[r²SCAN+rVV10] t-ZrO2: net spin moment = 0.00 μ_B/atom
[r²SCAN+rVV10] Ge2 In1 Te3 (space group Immm): formation energy from the elements = -0.13 eV/atom
[G0W0 from HSE06 with spin-orbit coupling] Ge5 Te6 (space group R-3m): signed inversion gap at the G0W0 level (negative when bands are inverted) = -0.39 eV, energy margin of the topological classification (G0W0) = 0.39 eV
[a photodiode's simulation (drift-diffusion, with HSE06's gap and carriers and r²SCAN's spectrum)] As1 Be1 P1 Si1 (space group I2_12_12_1), wavelength: 940, thickness: 600, diameter: 5, bias: 1.2, gap: HSE06, bands: hse06: quantum efficiency at a wavelength of 940 nm = 0.00 %, bandwidth-efficiency product = 0.00 GHz
[Boltzmann equation in r²SCAN] Cu1 Hf1 Rb1 Se3 (space group Cmcm), temperature: 300: average lattice thermal conductivity at 300 K from the Boltzmann transport equation with r2SCAN = 1.54 W/(m·K), lowest principal lattice thermal conductivity at 300 K from the phonon Boltzmann equation with r2SCAN force constants = 0.53 W/(m·K), anisotropy factor κ_lat(max)/κ_lat(min) at T = 300 K from the BTE with the r2SCAN meta-GGA = 4.27, mean relative phonon linewidth at 300 K (BTE, r2SCAN) = 3.90 %, wave-like tunneling fraction of the lattice thermal conductivity at 300 K from the Boltzmann transport equation with r2SCAN = 10.56 %
[DD-RSH-CAM with spin-orbit coupling] BiAlTeCl4 (space group I-4): computed smallest vertical gap relative to the band gap Eg, both from DD-RSH-CAM = 0.02 eV
[r²SCAN] L21 Pd2HfIn: net spin moment = 0.00 μ_B/atom
[r²SCAN] Fe1 Li1 O6 Sm2 (space group P2_1/c): r2SCAN BTE mean free path Λ50 at 50% thermal conductivity accumulation at 300 K = 47.0 nm, proportion of heat-carrying phonon scattering due to four-phonon interactions in an r2SCAN BTE calculation at 300 K = 4.5 %
[r²SCAN] ScAsTe (space group P4/nmm), (001) surface: work function = 5.85 eV
[r²SCAN] BaTl2Pb4 (space group C2/m): bulk modulus K = 34 GPa
[PBEsol] Si1 Ti2 (space group I4/mcm), (201) surface: surface formation energy = 2.55 J/m2
[HSE06] Ni2 O5 Sr3 (space group Immm): largest eigenvalue of the κl tensor at 300 K (HSE06 + BTE) = 9.89 W/(m·K)